{"formula": "NbSe2H", "sg": "R3m", "xc": "PET-MAD-S 1.6+D3(BJ) (machine-learned potential)", "Hill shear modulus [GPa]": 29.16, "polycrystalline Young's modulus (Hill) [GPa]": 72.03, "Poisson's ratio νH in the Hill approximation": 0.235}
{"formula": "ZrGeO4", "sg": "P4/nbm", "xc": "rigid-ion Morse (force field)", "Hill shear modulus [GPa]": 94.48, "polycrystalline Young's modulus (Hill) [GPa]": 253.0, "highest Γ-point phonon frequency of the simulation cell [cm^-1]": 941.6, "Poisson's ratio νH in the Hill approximation": 0.339, "aggregate compressional wave velocity VP [km/s]": 7.990, "polycrystalline transverse sound velocity [km/s]": 3.944}
{"formula": "In4AlAs2Sb3", "sg": "Imm2", "xc": "PBEsol", "Hill shear modulus [GPa]": 23.75, "polycrystalline Young's modulus (Hill) [GPa]": 61.40, "Poisson's ratio νH in the Hill approximation": 0.292, "Vickers hardness predicted by an empirical model [GPa]": 3.587, "aggregate compressional wave velocity VP [km/s]": 3.874, "polycrystalline transverse sound velocity [km/s]": 2.098}
{"formula": "Hf5VRu4", "sg": "P4/mmm", "xc": "PET-OMat-S (machine-learned potential)", "remark": "not the ground state", "Hill shear modulus [GPa]": 81.97, "polycrystalline Young's modulus (Hill) [GPa]": 212.1, "elastic modulus C11 [GPa]": 319.3, "elastic modulus C12 [GPa]": 89.36, "elastic modulus C13 [GPa]": 105.5, "elastic modulus C33 [GPa]": 302.2}
{"formula": "ordered HgSe0.6Te0.4", "sg": "Imm2", "xc": "Stillinger-Weber (force field)", "Hill shear modulus [GPa]": 16.61, "polycrystalline Young's modulus (Hill) [GPa]": 44.62, "Poisson's ratio νH in the Hill approximation": 0.343, "aggregate compressional wave velocity VP [km/s]": 2.912, "polycrystalline transverse sound velocity [km/s]": 1.423, "elastic Debye temperature θD [K]": 152.7}
{"formula": "ordered WSi0.5Ge1.5", "sg": "Amm2", "xc": "PET-OMAD-S (machine-learned potential)", "Hill shear modulus [GPa]": 91.87, "polycrystalline Young's modulus (Hill) [GPa]": 237.0, "highest Γ-point phonon frequency of the simulation cell [cm^-1]": 321.1, "Poisson's ratio νH in the Hill approximation": 0.290, "aggregate compressional wave velocity VP [km/s]": 5.193, "polycrystalline transverse sound velocity [km/s]": 2.825}
{"formula": "TiIr2In", "sg": "P4/mmm", "xc": "MACE-MPA-0 (machine-learned potential)", "Hill shear modulus [GPa]": 54.61, "polycrystalline Young's modulus (Hill) [GPa]": 149.3, "elastic modulus C11 [GPa]": 277.6, "elastic modulus C12 [GPa]": 127.4, "elastic modulus C13 [GPa]": 156.1, "elastic modulus C33 [GPa]": 244.2}
{"formula": "BaSnZnSb2", "sg": "Cmc21", "xc": "MACE-MPA-0 (machine-learned potential)", "Hill shear modulus [GPa]": 16.88, "polycrystalline Young's modulus (Hill) [GPa]": 43.29, "Poisson's ratio νH in the Hill approximation": 0.282, "aggregate compressional wave velocity VP [km/s]": 3.068, "polycrystalline transverse sound velocity [km/s]": 1.690, "elastic Debye temperature θD [K]": 177.1}